Mg1 O2 Pd1 [Pmna]; SevenNet-0 (machine-learned potential); bulk modulus 120 GPa
O9 Sn1 Sr3 Ta2 [P4/mmm]; MACE-MPA-0 (machine-learned potential); bulk modulus 140 GPa
Ga5AlPAs5 [Pm]; PET-OMat-S (machine-learned potential); bulk modulus 64 GPa
Hg2SnF6 [P-31m]; SevenNet-0 (machine-learned potential); bulk modulus 20 GPa